First-principles data

At the r2SCAN+rVV10 level, a two-dimensional crystal of ScInS3 (scandium indium sulfide) in P21/m, No. 11 (2 layers) shows a CBM effective mass of 0.70 mₑ.

At the HSE level, Ba2Ag3PdZn4 intermetallic in C222, No. 21 shows a V/N of 23.5 Å³/atom.